{"compound": "C4GeSi4Sn", "space_group": "P3m1, #156", "system": "+1.6% biaxial strain parallel to (11-20), zero out-of-plane strain", "method": "GFN1-xTB (tight binding)", "near-Fermi-level density of states (DOS, window half-width ≈ 0.2 eV) [states/eV per atom]": 0.104, "energy relative to the unstrained structure [meV per atom]": 8.145, "avg. in-plane stress (+ = tension) [GPa]": 5.829}
{"compound": "NaCrVO5", "space_group": "Pmn21", "method": "PBE+U", "max. atomic spin moment m_s [μB]": 1.190}
{"compound": "layered lithium cobalt oxide", "measured": "density 5.1 g/cm³ (layered, theoretical density), a = 2.813, c = 14.042 Å (powder, hydrothermal, 200 C, 150 nm platelets, XRD)", "method": "PBE", "ρ [g/cm^3]": 4.956, "⟨d_NN⟩ [angstrom]": 1.977, "lattice constant a [angstrom]": 2.848, "lattice parameter c [angstrom]": 14.01, "average Co-site bond length (6 nearest neighbors) [angstrom]": 1.933}
{"compound": "La2ScAlO6", "space_group": "P4/mmm", "system": "at 8 GPa", "method": "r²SCAN+rVV10", "calculated lowest direct bandgap [eV]": 3.505}
{"compound": "MoNbS3Se", "space_group": "P3m1, #156", "method": "r²SCAN+rVV10", "near-Fermi-level density of states (DOS, window half-width ≈ 0.2 eV) [states/eV per atom]": 0.432}
{"compound": "HgPbS2", "space_group": "P4/mmm, #123", "method": "PET-MAD-S 1.6 (machine-learned potential)", "elastic stiffness coefficient c44 [GPa]": 18.80, "Poisson's ratio ν_H in the Hill approximation": 0.324, "isotropic aggregate V_P [km s⁻¹]": 3.411, "v_t (polycrystal) [km s⁻¹]": 1.742, "elastic-constant Debye temperature T_D [K]": 201.2}
{"compound": "Sb2SnTe4", "system": "nanosheet", "method": "PBEsol", "electron affinity (EA) [eV]": 4.45}
{"compound": "PtS4Sn", "space_group": "P-3m1, #164", "method": "rVV10", "shear modulus (VRH average) [GPa]": 25.85, "E_VRH [GPa]": 65.02, "elastic stiffness coefficient c11 [GPa]": 150.6, "elastic stiffness coefficient c12 [GPa]": 44.26, "elastic stiffness coefficient c13 [GPa]": 23.42}
{"compound": "AuCoCu", "space_group": "P3m1, #156", "method": "PBE", "lattice constant a [angstrom]": 2.738, "lattice parameter c [angstrom]": 12.93, "ρ [g/cm^3]": 12.64, "⟨d_NN⟩ [angstrom]": 2.589, "minimum distance from Cu to its nearest neighbors [angstrom]": 2.514, "longest Cu–X distance (X = first-shell neighbor) [angstrom]": 2.763}
{"compound": "tin dioxide", "space_group": "P6222, #180", "method": "PBEsol", "remark": "doubtful: it includes the strain energy of another functional's geometry", "energy difference ΔE with respect to the R32 phase [meV per atom]": 22.87}
{"compound": "ordered W0.5Mo0.5O3", "system": "nanosheet", "method": "PBE", "calculated bandgap energy [eV]": 1.46}
{"compound": "HfO8Ti2Zr", "space_group": "P2/m, #10", "method": "PBE", "remark": "doubtful", "harmonic mean of the directional hole effective masses [m_0]": 0.646}
{"compound": "ordered Mo0.75W0.25S2", "space_group": "Imm2, #44", "system": "[001] axis strained uniaxially by +1.5%", "method": "PBE", "harmonic mean of the directional hole effective masses [m_0]": 0.651}
{"compound": "S2ScTl", "space_group": "P63/mmc, #194", "method": "PW91", "harmonic mean of the directional hole effective masses [m_0]": 0.340}
{"compound": "rock-salt vanadium carbide", "space_group": "Fm-3m, #225", "system": "biaxially strained by +2% in the (001) plane", "method": "rev-vdW-DF2", "remark": "without LO-TO splitting", "highest phonon wavenumber at q = 0 (without LO–TO splitting) [cm^-1]": 576}
{"compound": "Li4NiO8Ru3", "space_group": "R-3m, #166", "method": "PET-OMat-S (machine-learned potential)", "shear modulus (VRH average) [GPa]": 44.87, "E_VRH [GPa]": 118.3, "elastic stiffness coefficient c11 [GPa]": 171.2, "elastic stiffness coefficient c12 [GPa]": 80.92, "elastic stiffness coefficient c13 [GPa]": 69.88, "elastic stiffness coefficient c33 [GPa]": 195.9}